Calculated properties

DD-RSH-CAM+SOC predicts that Ca4N2ClI (R-3m) (-1.2% biaxial strain in the (11-20) plane) has a computed bandgap energy of 3.82 eV.
HSE predicts that Hf$_3$VCN$_2$ (I4mm, tetragonal) has a formation energy of -1.10 eV per atom.
r2SCAN+rVV10 predicts that HfSe$_3$ (P2$_1$/m, monoclinic) (+1.5% uniaxial strain along [010]) has a computed lowest direct bandgap of 0.948 eV.
GGA-PBEsol gives Cd4AsP7 (P2) a formation energy of -0.09 eV per atom.